When MnN [F-43m] is calculated with PBEsol+DMFT at 600 K, paramagnetic, the DMFT instantaneous local magnetic moment is 3.45 μB, the long-time local moment from DMFT is 3.09 μB and the DMFT spectral gap in the paramagnetic state is 0.0 eV.